DFT results

* Al (Fm$\bar{3}$m, #225), As randomly substituted for Al, 12.0 per 100 lattice sites: PBEsol root-mean-square displacement of the atoms from their lattice sites 0.14 Å, largest principal strain against the perfect crystal at equal volume (in any cell, uncertain by up to 2 points) 2.2 %
* Rh (Fm-3m), randomly placed As atoms on Rh sites, 12.0 per 100 lattice sites: PBEsol root-mean-square displacement of the atoms from their lattice sites 0.12 Å, largest principal strain against the perfect crystal at equal volume (in any cell, uncertain by up to 2 points) 0.5 %